Within r2SCAN+rVV10, a surface Ru atom (bonded to H, O and 9 Ru; 1.1 Å below the adsorbate-free surface's top heavy atom; one of 2 alike) beside adsorbed atomic H on Ru(0001) surface with a 1/4 ML p(2×2) oxygen adlayer in hcp hollow sites (coverage = 0.99/nm2) is found to have a bond length Ru-H of 1.87 Å, a bond length Ru-O of 2.01 Å, a shortest bond length Ru-Ru of 2.56 Å and a longest bond length Ru-Ru of 2.85 Å.